Simulation summary

crystal & case & theory & remark & result \\
\hline
pristine (0001) facet of α-phase Al$_{2}$O$_{3}$ & surface Al atom (bonded to 3 O, and to Cl of the adsorbate; 0.4 Å above the adsorbate-free surface's top heavy atom; one of 3 alike) beside reacted NbCl5 (split into Cl4Nb (on Al and O) and Cl (on Al)), adsorbed at a surface density of 0.73 × 10¹⁴ per cm² & PBEsol ΔSCF on r2SCAN+rVV10 geometries & its lab check passed, but had no case like this; other products may be lower & ΔBE(Al 2p3/2) vs. the substrate peak 0.36 eV \\
pristine NiAl(110) & surface Al atom (bonded to 6 Ni and 2 Al, and to Ga of the adsorbate; 0.2 Å above the adsorbate-free surface's top heavy atom) beside intact adsorbed GaEt3, adsorbed at a surface density of 1.08 × 10¹⁴ per cm² & r2SCAN ΔSCF on r2SCAN+rVV10 geometries & its lab check passed, but had no case like this; at best metastable, as a reacted form is lower & ΔBE(Al 2p3/2) vs. the substrate peak 0.39 eV; initial-state contribution to the substrate-referenced aluminum 2p3/2 binding-energy shift 0.53 eV; final-state (screening) contribution to the Al 2p3/2 binding energy shift from the substrate line -0.14 eV \\
Ir(111), with a quarter layer of O in fcc hollows (2×2) & Al atom (in CH3AlCl; bonded to Cl and C, and to O and 2 Ir of the surface) of reacted AlMe2Cl (split into CH3AlCl (on Ir and O) and CH3 (on O)), coverage 0.98 per nm² & r2SCAN ΔSCF on r2SCAN+rVV10 geometries & not checked against measurements; other products may be lower & Al 2p3/2 core-level shift with respect to Al bound to 2 C and Cl in gaseous dimethylaluminum chloride, after addition of the adsorbate-free surface work function -1.29 eV; initial-state part of the Al 2p3/2 shift (relative to Al bonded to 2 C and Cl in gaseous AlMe2Cl, after adding the adsorbate-free surface's work function) 1.50 eV; final-state (screening) part of the Al 2p3/2 shift (relative to Al bonded to 2 C and Cl in gaseous AlMe2Cl, after adding the adsorbate-free surface's work function) -2.79 eV \\
bare AlN(10-10) & surface Al atom (bonded to 3 N, and to O of the adsorbate; 0.1 Å above the adsorbate-free surface's top heavy atom) beside reacted EtOH (split into C2H5O (on Al) and H (on N)), coverage 1.08 per nm² & PBEsol ΔSCF on r2SCAN+rVV10 geometries & its lab check passed, but had no case like this; other products may be lower & ΔBE(Al 2p3/2) vs. the substrate peak 0.34 eV \\
pristine RuAl(110) & Al atom (bonded to 3 Cl, and to 2 Ru and Al of the surface) of intact adsorbed AlCl3, adsorbed at a surface density of 1.00 × 10¹⁴ per cm² & r2SCAN ΔSCF on r2SCAN+rVV10 geometries & its lab check passed, but had no case like this; at best metastable, as a reacted form is lower & ΔBE(Al 2p3/2) vs. the substrate peak 2.31 eV; initial-state contribution to the substrate-referenced aluminum 2p3/2 binding-energy shift 1.88 eV; final-state (screening) contribution to the Al 2p3/2 binding energy shift from the substrate line 0.43 eV \\
α-cristobalite SiO2(101) with 4.9 single silanols per nm² & Al atom (in C3H7AlO; bonded to O, and to 2 O of the surface) of the adsorbed product of the step O-AlMe(OiPr)* + H → O-Al(OiPr)* + CH4 (earlier: AlMe2(OiPr) monomer binds at O-H and loses Me as CH4), coverage 0.61 per nm² & PBEsol ΔSCF on r2SCAN+rVV10 geometries & not checked against measurements; the product may have lower forms & Al 2p3/2 core-electron binding energy shift (ΔCEBE) from Al attached to O and 2 C in gaseous (CH3)2AlOCH(CH3)2 0.55 eV \\
pristine aluminum (111) substrate & Al atom (bonded to 2 C and Cl) of intact adsorbed AlMe2Cl, adsorbed at a surface density of 0.91 × 10¹⁴ per cm² & PBEsol ΔSCF on r2SCAN+rVV10 geometries & not checked against measurements & Al 2p3/2 core-level shift with respect to Al bound to 2 C and Cl in gaseous dimethylaluminum chloride, after addition of the adsorbate-free surface work function -3.35 eV \\
bare Mo(110) & Al atom (in CH3Al; bonded to C, and to 4 Mo of the surface) of the adsorbed product of the step AlMe2* → AlMe* + Me* (earlier: AlMe3 monomer dissociates at its bond to Me), coverage 0.89 per nm² & RPBE ΔSCF on r2SCAN+rVV10 geometries & not checked against measurements; the product may have lower forms & core-level Al 2p3/2 binding-energy shift (relative to Al bonded to 3 C in gaseous AlMe3, after adding the adsorbate-free surface's work function) -2.82 eV \\
β-Si3N4(0001) with 6.0 NH2 and 6.0 NH per nm² & Al atom (in AlCl2H5HfN3; bonded to 2 N and 2 Cl) of the adsorbed product of the step Hf-N-H* + AlCl3 → Hf-N-AlCl2* + HCl (earlier: HfCl4 binds at N-H and loses Cl as HCl, then NH3 replaces the grafted group's Cl with NH2, releasing HCl (three times)), coverage 0.67 per nm² & r2SCAN ΔSCF on r2SCAN+rVV10 geometries & not checked against measurements; the product may have lower forms & ΔE$_{B}$(Al 2p3/2) relative to Al bound to 3 Cl in AlCl$_{3}$(g) -5.17 eV; initial-state component of the Al 2p3/2 binding energy shift with respect to Al coordinated by 3 Cl atoms in gaseous AlCl$_{3}$ -3.95 eV; final-state component ΔE$_{final}$ of the Al 2p3/2 shift from Al bonded to 3 Cl in AlCl$_{3}$ gas -1.22 eV \\
gaseous isopropoxodimethylaluminium (AlMe2(OiPr)) & Al atom (bonded to O and 2 C), isolated molecule & r2SCAN ΔSCF on r2SCAN+rVV10 geometries & its lab check passed, but lacked some of these elements & ΔE$_{B}$(Al 2p3/2) relative to Al bound to 3 Cl in AlCl$_{3}$(g) -3.20 eV; initial-state component of the Al 2p3/2 binding energy shift with respect to Al coordinated by 3 Cl atoms in gaseous AlCl$_{3}$ -3.26 eV; final-state component ΔE$_{final}$ of the Al 2p3/2 shift from Al bonded to 3 Cl in AlCl$_{3}$ gas 0.06 eV \\
gaseous trimethylaluminium dimer (Al2Me6) & Al atom (bonded to 4 C; one of 2 alike), isolated gas-phase molecule & HSE06 ΔSCF on r2SCAN+rVV10 geometries & its lab check passed, but lacked some of these elements & ΔE$_{B}$(Al 2p3/2) relative to Al bound to 3 Cl in AlCl$_{3}$(g) -3.73 eV \\
F-covered Si(100)-p(2×1) with all dimers doubly occupied (one F per dimer Si) & Al atom (in AlCl2; bonded to 2 Cl, and to 2 F of the surface) of reacted AlCl3 (split into AlCl2F (with F from the slab, on F) and Cl (on Si)), adsorbed at a surface density of 0.85 × 10¹⁴ per cm² & HSE06 ΔSCF on r2SCAN+rVV10 geometries & not checked against measurements; other products may be lower & ΔE$_{B}$(Al 2p3/2) relative to Al bound to 3 Cl in AlCl$_{3}$(g) -1.19 eV \\